Cu_Cd in ordered Mg0.75Cd0.25Se [P-43m] (1 of 8 replaced) was studied in BLYP, where its net spin magnetic moment per cell equals 1 μ_B and its largest local spin magnetic moment μ_spin equals 0.326 μ_B.